When the reaction Si2H6(g) + H* → SiH3* + SiH4(g) (exchange with a surface group; the molecule's Si atom gives one of its own H atoms to the leaving group, and takes the surface's) at a surface Si atom on H-covered Si(001)-2×1, with one C atom just under the site (2.36 nm² cell) is calculated with transition-state theory on r2SCAN+rVV10 (remark: not checked against measurements), the log10 of the rate of crossing the barrier in s⁻¹ (from the gas at 1 Torr, per free site, 400 °C) is -10.1, the log10 of the rate of crossing the barrier in s⁻¹ (from the gas at 1 Torr, per free site, 600 °C) is -7.1, the log10 of the rate of crossing the barrier in s⁻¹ (from the gas at 1 Torr, per free site, 800 °C) is -5.2, the log10 of the rate of crossing the barrier in s⁻¹ (from the gas at 1 Torr, per free site, 1000 °C) is -3.9, the log10 of the rate constant of crossing the barrier in s⁻¹ (from the adsorbed state, 400 °C) is -1.8 and the log10 of the rate constant of crossing the barrier in s⁻¹ (from the adsorbed state, 600 °C) is 1.5.
When the gas-phase ion-pair formation e⁻ + Htfac → CF3C(OH)CHC(O)CH2⁺ (rearranged) + H⁻ + e⁻ (parent molecule: trifluoroacetylacetone (enol)) is calculated with B2GP-PLYP-D3(BJ)//ωB97X-D3(BJ) (remark: not checked against measurements), the thermochemical threshold energy at 0 K is 11.78 eV.
When the reaction Rh(Me-amd)(CO)2(g) → Rh(s) + 11/4 C(s) + CO2(g) + N2(g) + 9/4 CH4(g) (Me-amd: N,N'-dimethylacetamidinate) is calculated with r2SCAN+rVV10//rev-vdW-DF2 (remark: this method missed its lab check, putting depositions too far uphill), the electronic reaction energy is -2.88 eV, the reaction free energy with each gas at 1 bar (200 °C) is -4.83 eV, the reaction free energy with each gas at 1 bar (300 °C) is -5.19 eV and the reaction free energy with each gas at 1 bar (400 °C) is -5.55 eV.
We ran B3LYP-D4/C-PCM on the aqueous cleavage of the Si-N bond of Si(NH2)3-N(SiH3)2 (a cluster model of silicon nitride) by F⁻ with NH4⁺ (3 further explicit waters, etchant at 1 mol/L, its parts already together, associative path) (remark: this method missed its lab check; probably overstates the barrier, as another protonated group would leave first; ωB97M-V's Si-N barriers are far below those from measured etch rates) and found that its Gibbs energy rise at 25 °C (between the two points that set ωB97M-V's barrier) is 63.8 kJ/mol.
When the etch step (*Si)SiBr3 + HCl(g) → *SiH + SiBr3Cl(g) (HCl breaking the last Si-Si back bond) on Si(111) surface with each topmost Si atom bonded to one H atom (1.15 nm² cell) is calculated with transition-state theory on RPBE//r2SCAN+rVV10 (remark: r2SCAN+rVV10 missed its lab check on barriers), the log10 of the rate of crossing the barrier in s⁻¹ (from the gas at 1 Torr, per free site, 25 °C) is -35.9, the log10 of the rate of crossing the barrier in s⁻¹ (from the gas at 1 Torr, per free site, 250 °C) is -19.3 and the log10 of the rate of crossing the barrier in s⁻¹ (from the gas at 1 Torr, per free site, 600 °C) is -10.3.
When the gas-phase ion-pair formation e⁻ + PEt2 → PEt⁻ + C2H5⁺ + e⁻ is calculated with B2GP-PLYP-D3(BJ)//ωB97X-D3(BJ) (remark: not checked against measurements), the thermochemical threshold energy at 0 K is 10.14 eV.
We ran ωB97M-V/SMD//B3LYP-D4 on the reaction of SiCl2(OH)-Cl with F⁻ in water that breaks the Si–Cl bond (3 further explicit waters, etchant at 1 mol/L, associative path) (remark: this method missed its lab check) and found that its Gibbs energy of the reactant complex relative to the separated reactants (25 °C) is 7.1 kJ/mol, its Gibbs energy of the first transition state relative to the separated reactants (Si-F forms, 25 °C) is 34.2 kJ/mol, its Gibbs energy of the intermediate relative to the separated reactants (adduct, 25 °C) is -34.6 kJ/mol, its Gibbs energy of the second transition state relative to the separated reactants (Si-Cl breaks, 25 °C) is -32.1 kJ/mol and its Gibbs energy of the product complex relative to the separated reactants (25 °C) is -61.6 kJ/mol.
When an O atom (neighbours Zn at 2.10 Å (which has 4 O), In at 2.13 Å (5 O), In at 2.15 Å (6 O), In at 2.21 Å (6 O)) in amorphous oxide of In and Zn in the atomic ratio 2:1 (defect-free, quenched sample 2) is calculated with LAK ΔSCF on r2SCAN geometries (remark: not checked against measurements; a learned potential made the glass), the core-level O 1s binding-energy shift (relative to its element's mean in the defect-free film) is 0.22 eV.
When an As(Al) center in wurtzite AlN (charge 0, atom: Al with 5 N at 1.93 to 2.06 Å, 4.7 Å from the defect) is calculated with r2SCAN meta-GGA, the Bader charge of Al (ground state) is 2.42 e and the change in the Bader charge of Al (from the perfect crystal) is 0.02 e.
We ran r2SCAN on r2SCAN+rVV10 geometries on one H2O molecule in amorphous La2O3 (at one cell's lowest site, centred 2.45 Å from the nearest atom of the undisturbed glass, closest contact H to O 1.51 Å) (remark: not checked against measurements; a learned potential made the glass; bonds of the glass change; for the intact gas, which may also react with the glass; the energy may include a settling of the glass) and found that its solution energy (from the free gas, negative if bound) is -0.70 eV.
We ran detailed balance with unit sticking on r2SCAN+rVV10//rev-vdW-DF2 on Al(N(CH3)2)(C2H5)2 adsorbed on Al-terminated Al3Ta(110) (remark: the same calculation in rev-vdW-DF2 missed its lab check on binding energies; some starts fell apart, so it may be short-lived) and found that its log10 of the desorption rate constant in s⁻¹ (200 °C) is -4.3, its log10 of the desorption rate constant in s⁻¹ (300 °C) is -0.1 and its log10 of the desorption rate constant in s⁻¹ (400 °C) is 2.9.
When the band of the antisymmetric N-H stretch of NH2 bonded to two Hf (4 modes per cell) on aminated monoclinic HfO2(001), with 3.8 bridging NH2 and 3.8 bridging OH per nm² (1.1 nm² cell) is calculated with r2SCAN+rVV10 (remark: such values missed their lab check in r2SCAN+rVV10), the harmonic wavenumber (intensity-weighted mean) is 3557 cm-1, the anharmonic wavenumber (Morse estimate) is 3400 cm-1 and the harmonic wavenumber with D in place of H is 2618 cm-1.
When the clean rutile TiO2(110) surface after O → 2 F exchange at 7.8 O sites per nm² (1.15 nm² cell) is calculated with r2SCAN+rVV10 (remark: a rebuilt layer, which a real surface needn't reach; from a provisional projection; sensitive to the slab's thickness), the mean ICOHP of the intact back bonds to O before the modification (surface Ti bonded to 2 F of the added atoms) is -4.71 eV and the mean ICOHP of the intact back bonds to O after the modification (surface Ti bonded to 2 F of the added atoms) is -4.91 eV.
When the ZrBr3 + Cl⁻ channel of DEA to gaseous ZrClBr3 is calculated with r2SCAN-D4//ωB97X-D3(BJ) (remark: not checked against measurements), the thermochemical threshold energy at 0 K is 1.36 eV.
We ran r2SCAN meta-GGA on an O vacancy next to 2 substitutional N on 2 neighboring O sites, near the interface of amorphous SiO2 on amorphous InGaZnO4 (1.3 Å into the amorphous InGaZnO4 from interface 1) (remark: one site in one model; a lower structure may be missing; includes a wider rearrangement of the stack; an unsure charge correction; not checked against measurements) and found that its passivation reaction energy (negative if exothermic) exchanging atoms with N2 molecules and O2 molecules (Fermi level at mid-gap of amorphous InGaZnO4) is 9.06 eV.
We ran HSE06 ΔSCF on r2SCAN geometries on an In atom (with a share of the trapped electrons; neighbours O at 2.13, 2.14, 2.34 and 2.39 Å; nearest metal Ga at 2.68 Å; 1.66 Å from the defect) at an O vacancy (charge 0; the missing O was bonded to 1 In and 2 Ga; nearest metals Ga at 1.6 Å, In at 1.7 Å, Ga at 2.4 Å, Zn at 2.6 Å and In at 3.4 Å) in amorphous In-Ga-Zn-O (In:Ga:Zn = 3:1:1) (remark: not checked against measurements; a learned potential made the glass) and found that its core-level In 3d binding-energy shift (relative to its element's mean in the defect-free film) is -0.32 eV.
When the reaction Si2H6(g) + H* → SiH3* + SiH4(g) (exchange with a surface group; the molecule's Si atom bonds to the surface group's H atom, and the rest of the molecule stays on the surface) at a surface P atom on InP(001)-(2×2):H (one H on each dimer, 1.39 nm² cell) is calculated with r2SCAN+rVV10, the zero-point correction to the activation barrier (from the adsorbed state) is -0.09 eV, the zero-point correction to the transition-state energy (relative to the separated reactants) is -0.07 eV, the zero-point correction to the adsorption energy before reaction is 0.02 eV and the zero-point correction to the reaction energy (from the separated reactants to the separated products) is -0.02 eV.
When P substituting for Si at the (211) twin boundary in C11b WSi2 (substituting for Si 2.5 Å from the boundary plane, one solute atom per 0.85 nm²) is calculated with r2SCAN meta-GGA (remark: not checked against measurements), the segregation energy from a substitutional site in bulk WSi2 (negative if bound) is -0.19 eV.
When the elementary step MoOBr2* + * → MoOBr* + Br* on Mo3Si(110) with Si termination is calculated with harmonic transition-state theory on optB88-vdW//rev-vdW-DF2 (remark: the same calculation in rev-vdW-DF2 missed its lab check on barriers), the log10 of the forward rate constant in s⁻¹ (200 °C) is 10.9, the log10 of the forward rate constant in s⁻¹ (300 °C) is 11.2, the log10 of the forward rate constant in s⁻¹ (400 °C) is 11.4 and the log10 of the backward rate constant in s⁻¹ (300 °C, per site at unit coverages) is 11.8.
We ran LAK on r2SCAN geometries on an O atom (bonded to 3 In and 1 Zn; 3.40 Å from the defect) at an O vacancy (charge +2; the missing O was bonded to 3 In; nearest metals In at 2.1 Å, In at 2.3 Å, In at 2.5 Å, In at 2.9 Å and In at 3.4 Å) in amorphous In-Ga-Zn oxide (In:Ga:Zn = 10:1:1) (remark: such values missed their lab check; a learned potential made the glass) and found that its quadrupole coupling C_Q of ¹⁷O is -2.62 MHz.
When an isolated system of one neutral chlorine atom and one neutral selenium atom (lowest electronic state found, spin-unrestricted) is calculated with scalar-relativistic MP2 (remark: unlike r2SCAN's), the net number of unpaired spins (0.8 Å apart) is 1.
When Lu4NiGa12 (space group Im-3m) (r2SCAN structure) is calculated with r2SCAN + SOC, the ballistic conductance per area (across the (001) plane) is 0.216 ×10¹⁵ S/m², the ballistic conductance per area (across the (110) plane) is 0.218 ×10¹⁵ S/m² and the ballistic conductance per area (across the (111) plane) is 0.223 ×10¹⁵ S/m².
When one Ru atom in Ta(110) (substitutional site, top surface layer) is calculated with rev-vdW-DF2 (remark: this method missed its lab check on pure metals), the substitution energy (Ru taken from solid Ru, Ta returned to solid Ta) is -0.95 eV and the segregation energy (from the like site 4.6 Å deep, negative if this site is favored) is 0.22 eV.
When the SiF2Br + F⁻ channel of DEA to gaseous SiF3Br is calculated with r2SCAN-D4//ωB97X-D3(BJ) (remark: not checked against measurements), the thermochemical threshold energy at 0 K is 3.36 eV.